Q: What does r2SCAN+rVV10//rev-vdW-DF2 give for the surface reaction cyclo[C(CH2CH3)CH2CH2CH2CHCH](ads) → cyclo[C(CH2CH3)CH2CH2CHCHCH](ads) + H(ads) on Ru(10-11) (remark: not checked against measurements)?
A: The surface reaction energy ΔE, each adsorbate in its own cell is -0.63 eV.

Task: estimate the rev-vdW-DF2 result for the elementary step SiH2Br* + * → SiH2* + Br* on Mo(110) (remark: not checked against measurements).
Answer: surface reaction energy ΔE, each adsorbate in its own cell -1.19 eV

Task: estimate the rev-vdW-DF2 result for the reaction Ru(chd)(CO)3* → Ru(cyclo[CH2CHCHCHCHCH])(CO)3* + H* on Ru/Si-terminated CsCl-type RuSi(110) (chd: 1,3-cyclohexadiene) (remark: this method puts whole depositions too far uphill).
Answer: surface reaction energy ΔE, each adsorbate in its own cell -1.18 eV

Q: What does r2SCAN+rVV10 give for the reaction RuO4 → RuO3* + O* at a full inhibitor layer of isopropanol (bound by iPrOH → C3H7O* + ½ H2; 5.0 per nm²) on TiN(100) (clean surface) (supercell area of 1.78 nm²) (remark: not checked against measurements; other bonds change too)?
A: The energy change of reaction from isolated reactants to adsorbed products is -4.39 eV.

Task: estimate the rev-vdW-DF2//r2SCAN+rVV10 result for the reaction MoO2Cl2 → MoO2Cl2* (between the inhibitors) at a full inhibitor layer of pyridine (bound by pyridine → C5H4N* + ½ H2; 4.7 per nm²) on bare W(110) (1.48 nm² cell) (remark: not checked against measurements; the inhibitors move aside, over an unknown barrier).
Answer: energy change of reaction from isolated reactants to adsorbed products -0.95 eV

Q: What does optB88-vdW//rev-vdW-DF2 give for SiF3I(a) → SiF3(a) + I(a) on the Si-terminated (111) face of TiSi2, Strukturbericht C54 (remark: not checked against measurements)?
A: The surface reaction energy ΔE, each adsorbate in its own cell is -0.88 eV.

Task: estimate the RPBE//rev-vdW-DF2 result for the reaction Al(C2H5)3* → Al(C2H5)2* + C2H5* on Al-terminated θ-CuAl2(001) (remark: this method puts whole depositions too far uphill).
Answer: surface reaction energy ΔE, each adsorbate in its own cell -0.29 eV

Q: What does optB88-vdW//rev-vdW-DF2 give for the dissociation step SiN(a) → N(a) + Si(a) on PtSi(011) (Si-terminated, b < a < c) (remark: not checked against measurements; the surface itself rearranges)?
A: The surface reaction energy ΔE, each adsorbate in its own cell is 1.06 eV.

Task: estimate the r2SCAN on r2SCAN+rVV10 geometries result for the reaction P=O + H2O → P(OH)-OH of one molecule with one P=O bond in PSG with a 1:8 P:Si atomic ratio (modeled as Si32P4O74) (3-bond average, typical sites) (remark: the same calculation in r2SCAN+rVV10 missed its lab check on reaction energies; the glass is a bond-switching model).
Answer: ΔE_rxn (vs. free molecule + empty glass, negative = favourable) 0.55 eV

Task: estimate the optB88-vdW//rev-vdW-DF2 result for SiHCH2CHCH2* → CH2CHCH2* + SiH* over Ni-terminated δ-Ni2Si (100) (b < a < c) (remark: not checked against measurements).
Answer: surface reaction energy ΔE, each adsorbate in its own cell 0.07 eV

Task: estimate the RPBE//rev-vdW-DF2 result for SiClOC(CH3)(CHC(CH3)(O))* → acac* + SiCl* on Co/Si-terminated CoSi2(110) (acac: acetylacetonate) (remark: not checked against measurements).
Answer: surface reaction energy ΔE, each adsorbate in its own cell -0.36 eV

Task: estimate the rev-vdW-DF2 result for the reaction NH3* + Cl* → NH2* + HCl* on Si-terminated ZrSi2(021) (axes c < a < b) (remark: not checked against measurements).
Answer: surface reaction energy ΔE, each adsorbate in its own cell 0.92 eV